Calculated properties

When C₁₁H₁₂N₄O₃S [P1̄, no. 2] is calculated with r2SCAN+rVV10, the elastic tensor component C45 is 0.4 GPa, the elastic tensor component C46 is 3.4 GPa and the elastic tensor component C56 is 0.3 GPa. We ran r2SCAN+rVV10 on C18H20N4O8 [P-1] and found that its elastic tensor component C11 is 28.4 GPa, its elastic tensor component C12 is 7.6 GPa, its elastic tensor component C13 is 13.5 GPa, its elastic tensor component C22 is 19.6 GPa, its elastic tensor component C23 is 8.8 GPa and its elastic tensor component C33 is 27.4 GPa. When CaAuIn [Pnma, no. 62] is calculated with r²SCAN, the elastic tensor component C44 is 42.7 GPa, the elastic tensor component C55 is 16.4 GPa and the elastic tensor component C66 is 21.4 GPa. We ran r²SCAN on Cr₂FeRhN [Pmm2, no. 25] and found that its elastic tensor component C44 is 84.0 GPa, its elastic tensor component C55 is 77.7 GPa and its elastic tensor component C66 is 92.8 GPa. When NbWMo₂B₄ [Amm2, no. 38] is calculated with r²SCAN, the elastic tensor component C44 is 229 GPa, the elastic tensor component C55 is 209 GPa and the elastic tensor component C66 is 260 GPa. When Pd5Cu2Sn [I4/mmm] is calculated with r²SCAN (remark: elastically unstable), the elastic tensor component C11 is 144 GPa, the elastic tensor component C12 is 186 GPa, the elastic tensor component C13 is 157 GPa, the elastic tensor component C33 is 203 GPa, the elastic tensor component C44 is 86.3 GPa and the elastic tensor component C66 is 105 GPa. When Ti₃Ga₂ [P4/mbm, no. 127] is calculated with r²SCAN, the elastic tensor component C11 is 227 GPa, the elastic tensor component C12 is 59.1 GPa, the elastic tensor component C13 is 99.5 GPa, the elastic tensor component C33 is 142 GPa, the elastic tensor component C44 is 107 GPa and the elastic tensor component C66 is 90.5 GPa. When TiPd₂Au₂ [C2/m, no. 12] is calculated with r²SCAN, the elastic tensor component C11 is 248 GPa, the elastic tensor component C12 is 164 GPa, the elastic tensor component C13 is 124 GPa, the elastic tensor component C22 is 230 GPa, the elastic tensor component C23 is 155 GPa and the elastic tensor component C33 is 232 GPa. We ran r2SCAN+rVV10 on C26H30Co2N16O6 [P-1] and found that its elastic tensor component C45 is -1.2 GPa, its elastic tensor component C46 is -0.9 GPa and its elastic tensor component C56 is -2.0 GPa. We ran r²SCAN on Dy₃Co₆Sn₅ [Immm, no. 71] and found that its elastic tensor component C44 is 59.3 GPa, its elastic tensor component C55 is 81.1 GPa and its elastic tensor component C66 is 45.4 GPa. When Ti3Mn2Rh [P4/mmm] is calculated with r²SCAN, the elastic tensor component C11 is 299 GPa, the elastic tensor component C12 is 103 GPa, the elastic tensor component C13 is 81.2 GPa, the elastic tensor component C33 is 325 GPa, the elastic tensor component C44 is 43.8 GPa and the elastic tensor component C66 is 59.1 GPa. When LaIrF7 [P21/c] is calculated with r²SCAN, the elastic tensor component C44 is 46.6 GPa, the elastic tensor component C55 is 34.2 GPa, the elastic tensor component C66 is 27.9 GPa, the elastic tensor component C15 is 16.5 GPa, the elastic tensor component C25 is -13.5 GPa and the elastic tensor component C35 is -0.8 GPa. When CrBe₁₂ [I4/mmm, no. 139] is calculated with r²SCAN, the elastic tensor component C11 is 350 GPa, the elastic tensor component C12 is -13.8 GPa, the elastic tensor component C13 is 20.1 GPa, the elastic tensor component C33 is 326 GPa, the elastic tensor component C44 is 144 GPa and the elastic tensor component C66 is 128 GPa. We ran r²SCAN on Yb₃PbO [Pm3̄m, no. 221] and found that its elastic tensor component C11 is 129 GPa, its elastic tensor component C12 is 35.0 GPa and its elastic tensor component C44 is 50.4 GPa. When Y₂RhIrGa [Imm2, no. 44] is calculated with r²SCAN, the elastic tensor component C11 is 197 GPa, the elastic tensor component C12 is 100 GPa, the elastic tensor component C13 is 103 GPa, the elastic tensor component C22 is 180 GPa, the elastic tensor component C23 is 57.6 GPa and the elastic tensor component C33 is 218 GPa. When YbAlO₃ perovskite is calculated with r²SCAN, the elastic tensor component C44 is 148 GPa, the elastic tensor component C55 is 107 GPa and the elastic tensor component C66 is 170 GPa.